First-principles data

When the reaction GeH3CH3(g) → GeH2CH3* + H* (dissociative adsorption) at neighbouring atoms of two dimers in one row (bare Ge and bare Ge) on adsorbate-free Ge(001)-(2×1) (2.56 nm² surface cell) is calculated with RPBE//r2SCAN+rVV10 (remark: not checked against measurements), the energy of adsorption before reaction, with negative values for bound states is 0.17 eV and the ΔE_rxn from the separated reactants to the product is -0.76 eV.